Calculated properties

tetragonal Sc4GeSe3 in I4/mmm was studied in DFT-r2SCAN, where its volume-normalised absorption cross-section of a small spherical particle in water over 400–700 nm equals 17 μm²/μm³ and its volume-normalised absorption cross-section of a small spherical particle in water over 700–1350 nm equals 14 μm²/μm³.
rhombohedral Ba6Re2ON6 in R-3 was studied in DFT-HSE06, where its calculated band gap E_g equals 0.0 eV.
tetragonal Cu3InS4 in I-42m was studied in DFT-r2SCAN, where its ρλ figure of merit along the worst transport axis equals 16.0 ×10⁻¹⁶ Ω m².
Within DFT-r2SCAN, monoclinic Pd4AuIn in C2/m is found to have an elastic stiffness constant C11 of 232 GPa, an elastic stiffness constant C12 of 153 GPa, an elastic stiffness constant C13 of 120 GPa, an elastic stiffness constant C22 of 199 GPa, an elastic stiffness constant C23 of 146 GPa and an elastic stiffness constant C33 of 208 GPa.
Within DFT-r2SCAN, Ba4Sn2F in I4/mmm is found to have a heat of formation of -1.4 eV atom⁻¹.
Within r2SCAN+rVV10, monoclinic Rb2CrU2Se6 in C2/m is found to have a J_s of 0.27 T.
cubic Nb6InSi in Pm-3 was studied in DFT-r2SCAN, where its volume per atom equals 18 Å³ per atom.
The Mössbauer hyperfine parameters of 119Sn in cubic Rb4U3SnS12 in Im-3m was studied in r2SCAN+rVV10, where its Sn isomer shift δ (vs. CaSnO3 or SnO2) equals 3.06 mm/s and its nuclear quadrupole splitting of Sn equals 0.00 mm/s.